Calculated properties

r2SCAN+rVV10 run on short-circuited Ir/KNbO₃/Ir heterostructure (tetragonal P4mm film, all layers (001)-oriented), 16 cation planes thick, ending in NbO2 below and KO above, fcc Ir strained to fit the film, abrupt single-domain model, polarized toward the top interface, reached by spontaneous reversal from the opposite polarity, planes counted from the interface that the polarization points away from (remark: not checked against measurements) finished: N(EF) in cation plane 7 = 5.6e-05 per eV per cation, N(EF) in cation plane 8 = 8.4e-07 per eV per cation, N(EF) in cation plane 9 = 6.7e-05 per eV per cation, N(EF) in cation plane 10 = 2.3e-06 per eV per cation, N(EF) in cation plane 11 = 0.00050 per eV per cation, N(EF) in cation plane 12 = 1.8e-05 per eV per cation
PBEsol on HSE06 geometries run on wurtzite gallium mononitride (space group P6₃mc), Li–Fe defect pair (Liᵢ–Fe_Ga), charge 0, spin 2, about Cs symmetry, nucleus: Ga with 4 N at 1.92 to 1.95 Å, 3.01 Å from the atom with the most spin finished: ⁶⁹Ga quadrupole coupling constant = -6.15 MHz, Voronoi atomic spin population ρ = 0.011 electrons